ordered AlSb$_{0.5}$As$_{0.5}$ (P$\bar{4}$m2), substitutional Pd impurity at the Al site, alloy with an ordered atomic arrangement by r²SCAN+rVV10 with HSE06 band edges (remark: spin-orbit coupling matters here, and is left out; less sure for a partly filled d or f shell) => (+/0) defect level above the top of the valence band 0.39 eV, (+/0) defect level below the bottom of the conduction band 0.95 eV, (0/−) defect level above the top of the valence band 0.86 eV, (0/−) defect level below the bottom of the conduction band 0.47 eV
4H-SiC (P63mc), N on C's site next to O on C's site, on the hexagonal site of C and the quasi-cubic site of C, net spin 0 μB at charge +1 and 1 μB at charge 0, in a metastable form at charge +1 by HSE06 hybrid DFT (remark: one charge is never the lowest (negative U)) => (+/0) defect level above the top of the valence band 2.92 eV, (+/0) defect level below the bottom of the conduction band 0.22 eV
rhombohedral perovskite LaAlO$_{3}$, Au interstitial defect by G0W0 from r²SCAN + r²SCAN relaxation energies (remark: a lower state may be missing; spin-orbit coupling matters here, and is left out; less sure for a partly filled d or f shell; r2SCAN misplaces the host's 4f levels; a charge may not be stable; the host's gap may be too narrow; not converged with the cell's size; not checked against measurements) => (2+/+) defect level above the top of the valence band 2.14 eV
zinc-blende CdTe (F$\bar{4}$3m), substitutional Ru impurity at the Cd site, net magnetization 4 μB (q = 0), 3 μB (q = -1) by DD-r²SCAN => (0/−) defect level above the top of the valence band 1.28 eV, (0/−) defect level below the bottom of the conduction band 0.52 eV